DFT results

With r2SCAN meta-GGA, we obtain for MoRhPt2 (I-4m2) an electric field gradient (EFG) V_zz at molybdenum nuclei of 2.62 ×10²¹ V/m², an EFG asymmetry parameter η at the Mo site of 0.00, a Mo quadrupolar coupling constant C_Q (absolute value) of 1.39 MHz, a highest NQR transition frequency for Mo of 0.418 MHz, an electric field gradient (EFG) V_zz at rhodium nuclei of -0.90 ×10²¹ V/m² and an EFG asymmetry parameter η at the Rh site of 0.00.
Calculations on intermetallic Hf3Zr2Ni2 (C2/m) with r2SCAN meta-GGA yield a Ni quadrupolar coupling constant C_Q (absolute value) of 19.1 MHz and a highest NQR transition frequency for Ni of 10.3 MHz.